DFT results

Q: What does r²SCAN+rVV10 give for bis(tert-butylimido)bis(dimethylamido)molybdenum adsorbed on a full inhibitor layer of (dimethylamino)trimethylsilane (bound by SiMe3(NMe2) → SiC5H14N* + ½ H2; 2.0 per nm²), less one molecule per cell, on bare (110) face of tungsten (simulation cell cross-section 1.48 nm²) (remark: the inhibitors move aside, over an unknown barrier)?
A: The minimum interatomic distance between N of the adsorbed molecule and W of the substrate surface is 2.03 Å, the minimum interatomic distance between Mo of the adsorbed molecule and W of the substrate surface is 2.74 Å, the precursor Mo height above the top non-hydrogen atom of the undisturbed layer is -2.5 Å and the Bader net charge of the adsorbate is -1.14 e.